DFT results

[WC] orthorhombic Cs₂PdSe₂ (Immm, orthorhombic) (remark: doubtful): conduction-band effective mass = 0.95 m₀
[r²SCAN] Ge4AsP3 (I4mm): volume = 18.5 Å3/atom
[optB88-vdW] Ti7VC4 (R3m): E_form = -0.69 eV/atom
[N12] Sc3CoNiZn (I4/mmm): E_form = -0.37 eV/atom
[r²SCAN] trigonal Hf₂N (P3̄m1, trigonal): unit cell dimension a = 3.225 angstrom, lattice parameter c = 5.162 angstrom, volumetric mass density = 13.25 g/cm^3, mean nearest-neighbour distance = 2.259 angstrom
[HSE] In2Al2P3As (Fmm2): computed band gap E_g = 2.03 eV
[PET-MAD-S 1.6+D3(BJ) (machine-learned potential)] trigonal BeTe (P3̄m1, trigonal): volume = 23.3 Å3/atom
[EAM (force field)] tetragonal Zr₂PdAu (P4/mmm, tetragonal): elastic stiffness c44 = 51.02 GPa, VRH Poisson's ratio = 0.421, polycrystalline P-wave velocity = 4.163 km/s, S-wave velocity of the polycrystalline material = 1.537 km/s, Debye temperature Θ_D from the average sound velocity = 190.2 K